Bi4Sb2Te9, sheet
functional: r²SCAN
E_vac − E_CBM: 4.36 eV

hafnium oxysulfide (001) surface (P213), 5.6 Å thick layer
functional: GGA-PBEsol
E_vac − E_CBM: 3.08 eV

InGa2N3 (100) surface (Cmc21), 14.9 Å thick layer
functional: HSE06@PBE
E_vac − E_CBM: 4.57 eV

beta-GaS (P63/mmc), sheet, 1 layer
functional: LDA
E_vac − E_CBM: 4.01 eV

Sn2Ge2Se5S3, sheet
functional: LAK
remark: doubtful
E_vac − E_CBM: 5.48 eV

baddeleyite (zirconia), (010)-oriented surface, 13.1 Å thick layer
functional: r²SCAN
E_vac − E_CBM: 1.24 eV
measured: ZrO2 (phase not stated): electron affinity 2.07 eV

Cs2HgO2 (110) surface (I4/mmm), 12.8 Å thick layer
functional: LDA
E_vac − E_CBM: 1.93 eV

HfSiC2 (11-20) surface (R3m), 6.6 Å thick layer
functional: HSE06@PBE
E_vac − E_CBM: 2.61 eV